Simulation summary

vdW-DF gives a Hf atom occupying a La lattice site in Ba1 La2 O4 (Fd3̄m, No. 227) (sublattice concentration 1/8) (remark: doubtful) a net spin moment of the cell of 0.001 μB and a largest spin moment on one atom of 0.000 μB.

r2SCAN-L predicts that Cs2Ni3Te4 (Fmmm) has a computed smallest direct gap of 0.714 eV.

DFT (PBEsol) gives SrCu2SiS4 (I-42m) a bulk modulus of 66 GPa.

PET-OMat-S (machine-learned potential) predicts that the (110) facet of Ag2 Cr2 Mn1 S6 (C2/m, No. 12) (film thickness 10.1 Å) has a surface energy of 0.62 J/m².